DFT results

formula	symmetry	case	theory	result
ZrRh4Ga3	R-3m	-2% biaxial strain in the (0001) plane	WC	density of states within about 0.2 eV of the Fermi level 0.524 states/eV per atom
monoclinic ordered Ba0.5Sr0.5AlF5	C2	-	DFT-r2SCAN	formation energy -4.01 eV per atom